Q: What does DFT (PBEsol) give for monoclinic yttrium hafnate in C2/m?
A: The VRH shear modulus G is 30.18 GPa, the E_VRH is 82.97 GPa, the Poisson's ratio (Voigt–Reuss–Hill average) is 0.375, the polycrystalline longitudinal sound velocity is 4.964 km s⁻¹ and the transverse wave speed cT in a polycrystalline solid is 2.221 km s⁻¹.

Task: estimate the DFT (r2SCAN) result for rhombohedral Sn3Ge3As8 in R3 (-3% strain along the [0001] axis, no transverse cell relaxation).
Answer: elastic strain energy 7.329 meV/atom and σ (uniaxial, tension positive) -3.118 GPa

Q: What does MACE-MPA-0+D3(BJ) (machine-learned potential) give for tetragonal barium tin titanium oxide Ba2SnTi3O9 in P4/mmm?
A: The average volume per atom is 12.6 Å3/atom.

Q: What does PET-OMAD-S (machine-learned potential) give for CsCl-type CsBr in Pm-3m (at 2 GPa)?
A: The average volume per atom is 34.4 Å3/atom.